{"compound": "4H-SiC", "space_group": "P63mc, hexagonal", "system": "v(Si)-Cl(C), 4H polytype, charge +1, spin 1, on the hexagonal site of Si and the quasi-cubic site of C, about Cs symmetry, nucleus: Cl with 3 Si at 2.26 to 2.29 Å, part of the defect, 3.05 Å from the atom with the most spin", "method": "DD-PBE0 on HSE06 geometries", "quadrupolar coupling constant CQ of chlorine-35 [MHz]": 20.6, "∫(ρ↑ − ρ↓) dV over the atom's Voronoi cell [electrons]": 0.022}